At the r2SCAN meta-GGA level, TaW5Mo4 [P4/mmm] shows a DOS near E_F (about ±0.4 eV) of 0.470 states/eV per atom.